First-principles data

When tetragonal HfNiGa in I4mm is calculated with r2SCAN, the density of states within about 0.2 eV of the Fermi energy is 0.731 states/eV per atom, the avg. Fermi velocity v_F is 3.841 10⁵ m/s, the direction-averaged Drude plasma frequency is 4.768 eV, the ħω_p,ab is 4.849 eV, the ħω_p,c is 4.601 eV and the ρ × λ (directional average) is 9.611 10⁻¹⁶ Ω m².

When orthorhombic RuRh2 in Immm is calculated with HSE06 (remark: doubtful: it includes the strain energy of another functional's geometry), the ΔE_f is 0.01 eV/atom.